Simulation summary

r²SCAN predicts that tetragonal Ba₂Pd₄ZnAs₃ (P-4m2, tetragonal) has a mean Bader atomic volume of barium of 24.3 Å³, a mean Bader atomic volume of palladium of 20.3 Å³, a mean Bader atomic volume of zinc of 15.2 Å³ and a mean Bader atomic volume of arsenic of 21.3 Å³. r²SCAN gives tetragonal MoCrPt₆ (P4/mmm, tetragonal) an ωp of 3.89 eV, a Fermi velocity vF (rms) of 3.55 ×10⁵ m/s, a λ × ρ0 of 12.9 ×10⁻¹⁶ Ω m², a minimum plasma energy ħω_p of 2.85 eV, a max. plasma freq. of 4.31 eV and a resistivity–mean free path product along the best axis of 10.6 ×10⁻¹⁶ Ω m². r2SCAN+U predicts that monoclinic La₅V₂O₁₂ (C2, monoclinic) has a mean Bader charge on lanthanum atoms of 2.16 e, a mean Bader charge on vanadium atoms of 2.25 e and a mean Bader charge on oxygen atoms of -1.27 e. r²SCAN predicts that hexagonal UReB₃ (P6₃/mmc, hexagonal) has a resistivity–mean free path product along the worst axis of 34.4 ×10⁻¹⁶ Ω m². HSE06 gives tetragonal CsScO₂ (I-42d, tetragonal) a calculated Eg^dir of 5.23 eV and a calculated band-gap energy (incl. SOC) of 5.22 eV. r2SCAN+rVV10 predicts that monoclinic Ca₄AsCl₅ (C2/m, monoclinic) has an E_above_hull of 21 meV atom⁻¹, an atomization energy per atom of 4.32 eV/atom and a crystallographic density Dx of 2.50 g/cm3. r²SCAN predicts that monoclinic SrCr₅Se₈ (Cm, monoclinic) has a DOS(EF) of 0.29 per eV per atom. r²SCAN gives cubic VMnAl₂ (F-43m, cubic) an ε′(633 nm) of -0.50 and an imaginary part of the relative permittivity at 633 nm of 21. HSE06 gives orthorhombic SrSbF₅ (Pbcm, orthorhombic) a calculated Eg^dir of 6.31 eV, a calculated band-gap energy (incl. SOC) of 6.15 eV and a calculated smallest same-k valence-to-conduction gap with SOC of 6.26 eV. r²SCAN predicts that Rh2IrGe4 (C2/m) has a volume of 17.3 Å³ per atom. r2SCAN+rVV10 gives K5PPo (P4/mmm) a number of electrons in occupied 3p states per K atom of 6.0, an occupied K 3p band center relative to the valence band maximum of -14.90 eV, a number of electrons in occupied 3p states per P atom of 4.8, an occupied P 3p band center relative to the valence band maximum of -0.32 eV, a number of electrons in occupied 6p states per Po atom of 5.3 and an occupied Po 6p band center relative to the valence band maximum of -2.06 eV. r2SCAN+rVV10 predicts that RbLuCuSe3 (Cmcm) has a mean Bader atomic volume of rubidium of 26.9 Å³, a mean Bader atomic volume of lutetium of 14.0 Å³, a mean Bader atomic volume of copper of 14.0 Å³ and a mean Bader atomic volume of selenium of 33.7 Å³.